Calculated properties

At the DFT-HSE06 level, the (010) monoclinic YPdGe2 surface (space group P21/m, No. 11) (8.5 Å thick) shows a calculated energy gap of 0.00 eV.
At the GW (G0W0@r2SCAN) level, monoclinic Rb2Te5 (space group C2/m, No. 12) shows a calculated energy gap of 1.22 eV.
At the DFT (LDA) level, the (110) tetragonal Co2AlSi surface (space group P4/mmm, No. 123) (11.4 Å thick) shows a calculated energy gap of 0.00 eV.
According to PBEsol+DMFT, monoclinic Fe3Pt2Ni (space group C2/m, No. 12) has a calculated energy gap of 0.00 eV.